Computed values

Within r2SCAN+rVV10 with HSE06 band edges, orthorhombic FeP2(001) covered by fcc Au(111) (remark: this method failed a lab check: a barrier's change between two metals on one substrate) is found to have an n-SBH of 0.855 eV and a p-SBH of 0.760 eV.